the reaction Sc(acac)3(g) + 6 Al(CH3)3(g) → Al3Sc(s) + 3 Al(acac)(CH3)2(g) + 4 CH3CCH(g) + 10 H2(g) (acac: acetylacetonate) was studied in r2SCAN+rVV10//rev-vdW-DF2 (remark: this method missed its lab check, putting depositions too far uphill), where its electronic reaction energy equals 10.44 eV, its reaction free energy with each gas at 1 bar (200 °C) equals 4.04 eV, its reaction free energy with each gas at 1 bar (300 °C) equals 3.04 eV and its reaction free energy with each gas at 1 bar (400 °C) equals 2.03 eV. The (111) surface of CoAl (Pm-3m) (16.3 Å slab, relaxed in the 1×1 cell, cut between atomic planes 0.81 Å apart, with Al outermost on one side and Co on the other) was studied in DFT (r2SCAN) (remark: r2SCAN probably overstates the clean faces' magnetism), where its work function (on the side cut with Al outermost) equals 4.68 eV and its work function (on the side cut with Co outermost) equals 3.88 eV. Within HSE06 ΔSCF on r2SCAN+rVV10 geometries, an O atom (in CH2O2; bonded to H and C) of reacted HCOOH (inserted into a surface Si-Si bond) on Si(100)-(2×1), with one Cl on each dimer atom (coverage 0.85 per nm²) (remark: other products may be lower) is found to have a core-level O 1s binding energy (from the vacuum level of the adsorbate-free surface, calibrated to one measured line) of 538.52 eV. The initial uptake of tricarbonyl(trimethylenemethane)ruthenium after the inhibitor butanal (100 Pa; a full layer wherever it stays) on pristine Ru(0001) compared to a-SiO2 with a surface OH density of 4.1 per nm² (precursor partial pressure 10 Pa) was studied in transition-state theory on r2SCAN+rVV10 (no better than guessing on published processes) (remark: this method missed its lab check on sticking probabilities; first steps on ideal surfaces, not a film's selectivity; one patch of a glass that a learned potential made; the reference surface relaxed to a lower form; the slab has a lower form; this approach missed its lab check on selectivity; uptake on Ru(0001) may be too high), where its log10 of the uptake rate on Ru(0001) over that on SiO2 (150 °C) equals -3.3. a 5-atom Al cluster on 4H-SiC(0001), with one H on each top Si atom (lowest form found, unreacted with the surface) was studied in DFT (PBEsol) (remark: the same calculation in r2SCAN+rVV10 missed its lab check; a larger cell may hold a lower, longer shape; rests on an intact structure that is metastable against reacting with the surface), where its binding energy per atom against isolated adatoms (positive if bound) equals 1.49 eV, its energy to detach one atom as an isolated adatom equals 2.04 eV, its energy per atom relative to the bulk metal equals 1.75 eV, its binding energy per atom against free atoms (positive if bound) equals 2.05 eV and its energy to split into adsorbed clusters of 3 and 2 atoms equals 3.24 eV. The As_O defect in alpha-aluminum(III) oxide was studied in DFT (r2SCAN), where its distance from the As atom to its nearest neighbour, O (charge +5) equals 1.71 Å, its displacement of the As atom from the lattice site (charge +5) equals 1.14 Å, its distance from the As atom to its nearest neighbour, O (charge +3) equals 1.83 Å, its displacement of the As atom from the lattice site (charge +3) equals 1.23 Å, its distance from the As atom to its nearest neighbour, O (charge +1) equals 2.00 Å and its displacement of the As atom from the lattice site (charge +1) equals 0.63 Å. A15 Zr3Au (Pm-3n) (r2SCAN structure) was studied in LAK + Boltzmann transport with a constant relaxation time (remark: the same calculation in r2SCAN missed its lab check on Hall coefficients for a constant mean free path; the mean Hall coefficient's sign depends on the scattering that is assumed), where its ordinary weak-field Hall coefficient at 295 K (negative if electron-like) equals -1.69 ×10⁻¹⁰ m³/C. Within r2SCAN ΔSCF on r2SCAN+rVV10 geometries, a C atom (bonded to 2 C, and to 3 Mo of the surface; one of 2 alike) of intact adsorbed 3-hexyne on clean Mo(110) surface (adsorbate coverage of 0.89 per nm²) (remark: not checked against measurements) is found to have a core-level C 1s binding-energy shift (relative to C bonded to 2 C in gaseous hexyne, after adding the adsorbate-free surface's work function) of -1.33 eV, an initial-state part of the C 1s shift (relative to C bonded to 2 C in gaseous hexyne, after adding the adsorbate-free surface's work function) of 2.15 eV and a final-state (screening) part of the C 1s shift (relative to C bonded to 2 C in gaseous hexyne, after adding the adsorbate-free surface's work function) of -3.48 eV.